Simulation summary

[transition-state theory on HSE06-D3(BJ)//r²SCAN+rVV10] a-HfO2 with an OH site density of 6.7 sites/nm², reaction [C6H4N3]* + Hf(NMe2)4 → NMe2* + [C6H4N3]Hf(NMe2)3* (Hf(NMe2)4 = tetrakis(dimethylamido)hafnium) at a full inhibitor layer of benzotriazole (bound by benzotriazole + OH* → C6H4N3* + H2O; 4.2 per nm²), cell footprint 1.19 nm², gas pressure set to 10 Pa (remark: not checked against measurements; a product has no bond to the surface, and might desorb; from a constrained structure, not a true saddle; one patch of a glass that a learned potential made; with estimated vibrations): lg(r_net / s⁻¹) per site, competing pathways excluded, T = 150 °C = -30.3, lg(r_net / s⁻¹) per site, competing pathways excluded, T = 250 °C = -26.0, lg(r_net / s⁻¹) per site, competing pathways excluded, T = 350 °C = -23.1
[r²SCAN+rVV10] amorphous SiO2 with 4.1 OH per nm², carrying the product of O-H* + Ru(cymene)(chd) → O-Ru(cymene)(chd·H)*, reaction Ru(cymene)(chd·H)* + H2 → RuH(cymene)* + chd·H2, 1.45 nm² cell (remark: a structure isn't fully relaxed; one patch of a glass that a learned potential made; the precursor's own reaction is doubtful; the slab has a lower form): Bader charge of the reacting Ru atom at the transition state = 0.86 e, Bader charge of the reacting C atom at the transition state = -0.12 e